Calculated properties

wurtzite GaN [P63mc], Ca on Ga's site next to Fe on Ga's site, charge +1, spin 5/2, about Cs symmetry, nucleus: Ga with 4 N at 1.93 to 1.96 Å, 3.21 Å from the atom with the most spin, mean of 2 alike by DD-PBE0 on HSE06 geometries (remark: the ground state is unsure) → quadrupole coupling eQVzz/h of ⁶⁹Ga 8.15 MHz, net spin on the atom (in its Voronoi cell) 0.013 electrons
beta-Ga2O3 [C2/m], In on Ga's site next to a vacancy of O, charge +1, spin 1/2, on the Ga site with 4 O at a mean 1.84 Å and the O site with 3 Ga at a mean 1.91 Å, about Cs symmetry, nucleus: Ga with 4 O at 1.82 to 1.92 Å, 5.6 Å from the atom with the most spin by HSE06 (remark: this charge is never the stable one) → quadrupole coupling eQVzz/h of ⁶⁹Ga 24.1 MHz, field-gradient asymmetry η 0.28, net spin on the atom (in its Voronoi cell) 0.003 electrons, net s spin on the atom (in its PAW sphere) 0.001 electrons, net p spin on the atom (in its PAW sphere) 0.001 electrons